DFT results

crystal  system  functional  remark  result
α-cristobalite SiO2(101) with 4.9 Q³ silanols/nm²  C atom (in C6H18N3Zr; bonded to 3 H and C; one of 2 alike) of the adsorbed product of the step O-Zr(NEtMe)3* + NH3 → O-Zr(NH2)(NEtMe)2* + HNEtMe (earlier: Zr(NEtMe)4 binds at O-H and loses NEtMe as HNEtMe), areal coverage of 0.61 per square nanometer  r2SCAN ΔSCF on r2SCAN+rVV10 geometries  its lab check passed, but had no case like this; the product may have lower forms  C 1s binding energy (referenced to the vacuum level of the adsorbate-free surface, calibrated to one measured line) 289.80 eV
splitting of adsorbed SiHCl2 into adsorbed SiCl2 and one hydrogen adatom on the silicon-terminated (210) face of HfSi (axis lengths b < c < a)  -  harmonic transition-state theory on r2SCAN+rVV10//rev-vdW-DF2  the same calculation in rev-vdW-DF2 missed its lab check on barriers  log₁₀ of the forward rate constant kf (s⁻¹) at 200 °C 7.6; log₁₀ of the forward rate constant kf (s⁻¹) at 300 °C 8.6; log₁₀ of the forward rate constant kf (s⁻¹) at 400 °C 9.3; log10(k_rev/s⁻¹) at 300 °C, per site at unit coverages 10.3
amorphous indium-zinc oxide (1:2 In:Zn)  O atom (of a hydroxyl; neighbours Zn at 2.04 Å (which has 4 O), In at 2.16 Å (6 O), Zn at 2.20 Å (5 O); H at 0.974 Å; 0.97 Å from the defect) at interstitial H (charge +1; as a hydroxyl; nearest metals Zn at 2.4 Å, Zn at 2.5 Å, Zn at 2.5 Å, In at 2.6 Å and Zn at 2.6 Å)  LAK on r2SCAN geometries  such values missed their lab check; a learned potential made the glass  ¹⁷O C_Q -5.96 MHz; η (EFG) 0.27
Ba-site co-substituted BaZrO3 perovskite (1 Bi + 1 Na, 8-f.u. cell)  most stable configuration found, stress-free, Pm symmetry, pseudocubic setting (a ≤ b ≤ c)  DFT (LDA)  not checked against measurements; the cell is polar, so this may be a frozen ferroelectric's response; includes local shifts around the defects  P_ion (formal charges) 14.3 μC cm⁻²